Ca-site Hf (Hf_{Ca}) in CaPtPdIn (F-43m) (1-in-8 replacement) was studied in OFR2, where its density of states N(E) averaged over approximately EF ± 0.4 eV equals 0.461 states/eV per atom.